r²SCAN run on B1 magnesium telluride, (110) facet, 12.5 Å thick layer finished: surface formation energy = 0.53 J/m2
GGA-PBEsol run on PtNiGe2 in Pmc21, (010) facet, 17.9 Å thick layer finished: density of states within about 0.2 eV of the Fermi energy = 0.435 states/eV per atom
GGA-PBEsol run on TiCoSi in P-62m finished: a = 5.954 angstrom, c = 3.682 angstrom, volumetric mass density = 5.943 g cm⁻³, average distance from each atom to its closest neighbor = 2.390 angstrom, smallest interatomic separation = 2.305 angstrom
r²SCAN run on Cd6S4TeSe in Cm finished: mean atomic volume = 22.2 Å3/atom
GGA-PBEsol run on NbMo2 in Fmmm, (010) surface, 9.0 Å film finished: surface formation energy = 2.86 J/m2
PBE+D3(BJ) run on WMoSe4 in Pmma, sheet, 2 layers finished: ionization potential (IP) = 5.00 eV
HSE06@PBE run on ordered Mg0.5Zn0.5Te in P3m1, (11-20) facet, 8.8 Å thick layer finished: theoretical lowest direct band-gap energy E_dir = 3.067 eV
PET-MAD-S 1.6 (machine-learned potential) run on IrPtSi2 in Cm, neutral Pt vacancy (site 3 of 3), 32-atom cell, from the pure elements finished: E_form = 2.18 eV